Ga2TeS2 (I41md) was studied in WC (remark: doubtful: it includes the strain energy of another functional's geometry), where its formation energy from the elements equals -0.56 eV/atom.
InGa4Sb2P3 (Cm) was studied in GAM, where its formation energy from the elements equals -0.17 eV/atom.
CaVO2 (R-3m) was studied in PBEsol (remark: not the ground state), where its formation energy from the elements equals -2.30 eV/atom.
Within LDA, In2Ga2N3As (Cm) (remark: doubtful: it includes the strain energy of another functional's geometry) is found to have a formation energy from the elements of -0.15 eV/atom.
NaAg2BiBr6 (R3) was studied in PBEsol, where its formation energy from the elements equals -0.84 eV/atom.
Within SCAN, Ta2V2CN3 (Pmm2) (remark: doubtful: it includes the strain energy of another functional's geometry) is found to have a formation energy from the elements of -0.87 eV/atom.
Within PET-OMAD-S (machine-learned potential), CsAlSe2 (C2/c) is found to have a formation energy from the elements of -1.17 eV/atom.
W6PtGa (Pm-3) was studied in PBEsol, where its formation energy from the elements equals -0.02 eV/atom.
YNi2Ga (R-3m) was studied in r2SCAN-L, where its formation energy from the elements equals -0.54 eV/atom.
Within HSE06, RbScGeCl6 (P312) is found to have a formation energy from the elements of -1.81 eV/atom.
Within PBEsol, Ca2FeO2F2 (I4/mmm) (remark: doubtful) is found to have a formation energy from the elements of -2.82 eV/atom.
BaAu2Sn (R-3m) was studied in PBEsol, where its formation energy from the elements equals -0.56 eV/atom.
CuHg2BS4 (I-4) was studied in PBEsol, where its formation energy from the elements equals -0.28 eV/atom.
Within LDA, LaCu2BiO2S2 (P4mm) is found to have a formation energy from the elements of -1.60 eV/atom.
ZrRhCuSi2 (I-4m2) was studied in PET-OMat-S (machine-learned potential), where its formation energy from the elements equals -0.75 eV/atom.
CuCo2Al3 (P4/mmm) was studied in PBEsol, where its formation energy from the elements equals -0.49 eV/atom.
CaNiCu2 (R3m) was studied in LDA, where its formation energy from the elements equals -0.07 eV/atom.
CdHg2Te3 (Cmc21) was studied in vdW-DF3-opt1, where its formation energy from the elements equals -0.16 eV/atom.
Within PET-OMAD-S (machine-learned potential), Ta3NbAs4 (C2) is found to have a formation energy from the elements of -0.64 eV/atom.
TiTe (P-6m2) was studied in HSE06 (remark: doubtful: it includes the strain energy of another functional's geometry), where its formation energy from the elements equals -0.73 eV/atom.
Within HSE06, V5RuGe2 (P-4m2) is found to have a formation energy from the elements of -0.56 eV/atom.
Within r2SCAN, Ti4NiGaC2 (P-6m2) is found to have a formation energy from the elements of -0.73 eV/atom.
VSiSb (P4/nmm) was studied in PBEsol, where its formation energy from the elements equals -0.38 eV/atom.
Rh2Fe3 (I4/mmm) was studied in SOGGA, where its formation energy from the elements equals 0.03 eV/atom.
Within SOGGA, Hg2Ag3 (C2/m) is found to have a formation energy from the elements of -0.02 eV/atom.
Within mBEEF, ZnGe2 (Fm-3m) is found to have a formation energy from the elements of 0.24 eV/atom.
Within rVV10, InBr2Cl (P1) is found to have a formation energy from the elements of -1.16 eV/atom.
Within AM05, Ag3Te2 (P4mm) is found to have a formation energy from the elements of -0.02 eV/atom.
Within vdW-DF2, YAlP2 (P3m1) is found to have a formation energy from the elements of -0.98 eV/atom.
Ti2AuC (R-3m) was studied in MACE-MPA-0 (machine-learned potential), where its formation energy from the elements equals -0.70 eV/atom.
Within AM05, Pb7Se2Te5 (C2/m) (remark: doubtful: it includes the strain energy of another functional's geometry) is found to have a formation energy from the elements of -0.43 eV/atom.
MgBi2S6 (C2/m) was studied in r2SCAN, where its formation energy from the elements equals -0.48 eV/atom.